## (111) ZrThSb surface in P4/nmm, no. 129
r2SCAN meta-GGA results
work function: 3.56 eV

## ZnSbAsO6 in P42nm, no. 102
r2SCAN+rVV10 results
magnetic moment: 0.00 μB per atom

## Nb7Ta8BiO40 in Cm, no. 8
r2SCANh results
formation energy: -2.77 eV per atom

## Pt3Hf in P63/mmc, no. 194
r2SCAN meta-GGA results
formation energy: -1.14 eV per atom

## HfCa3P2Se2 in Cmmm, no. 65
r2SCAN+rVV10 results
formation energy: -1.78 eV per atom

## InCdAsS in R3m, no. 160
HSE06 hybrid DFT results
calculated least direct gap: 0.92 eV
calculated band gap with spin-orbit coupling: 0.79 eV

## Fe3YSr2O8 in P4/mmm, no. 123
r2SCAN+U results
free energy of adsorbed OH: 1.41 eV
overpotential of oxygen evolution: 1.06 V
free energy of the step from OH to O: 2.29 eV

## Ti2CoNiSb2 in P-4m2
r2SCAN meta-GGA results
density: 7.45 g/cm³
energy above competing phases: 32 meV/atom
cohesive energy: 4.55 eV/atom
states at Fermi level: 0.62 per eV per atom

## Ir2Fe in Immm, no. 71
r2SCAN meta-GGA results
density: 17.97 g/cm³
energy above competing phases: 97 meV/atom
cohesive energy: 6.35 eV/atom
states at Fermi level: 0.95 per eV per atom

## MgZn5Ga3Sb3N12 in Pc
HSE06 hybrid DFT results
calculated band gap: 2.17 eV

## Cu6Mg6Sr6Ba3As4P8 in C2/m, no. 12
HSE06 hybrid DFT results
calculated band gap: 0.61 eV

## GaLu5Te4 in I4/m, no. 87
r2SCAN meta-GGA results
bulk modulus: 64 GPa

## (100) Ca2ZnAlO7P surface in P21, no. 4
r2SCAN meta-GGA results
surface energy: 0.88 J/m²

## LiScZr15O31 in P1
r2SCAN meta-GGA results
density: 5.61 g/cm³
energy above competing phases: 41 meV/atom
cohesive energy: 7.35 eV/atom

## Au3Ba4Ge20 in Pm-3n, no. 223
r2SCAN+rVV10 results
shear modulus: 31 GPa
Young's modulus: 82 GPa
experiment: Young's modulus 70 GPa (298 K, resonant ultrasound spectroscopy)

## Al8Ga23HfSb32 in Imm2, no. 44
r2SCAN+rVV10 results
density: 5.30 g/cm³
energy above competing phases: 43 meV/atom
cohesive energy: 3.25 eV/atom
states at Fermi level: 0.05 per eV per atom

## KLiCa2Mg2Mn2V2(PO4)6 in P1
r2SCAN+U results
bulk modulus: 100 GPa

## Sc4AsSe3 in I4/mmm, no. 139
r2SCAN meta-GGA results
density: 5.00 g/cm³
energy above competing phases: 11 meV/atom
cohesive energy: 5.11 eV/atom
states at Fermi level: 0.45 per eV per atom

## tetragonal As2O5
r2SCAN meta-GGA results
magnetic moment: 0.00 μB per atom

## SnCa2O4 in Pbam, no. 55
DD-r2SCANH with spin-orbit coupling results
excess of the least direct gap over the band gap by DD-r2SCANH: 0.11 eV

## Al2AcPrO6 in R32, no. 155
r2SCAN meta-GGA results
formation energy: -3.58 eV per atom

## InCuSiS4 in I-4, no. 82
HSE06 hybrid DFT results
calculated band gap: 2.24 eV

## CdRb2O2 in P-62m, no. 189
HSE06 hybrid DFT results
calculated band gap: 0.40 eV

## Sr5Hf2N6 in C2/m
r2SCAN meta-GGA results
magnetic moment: 0.00 μB per atom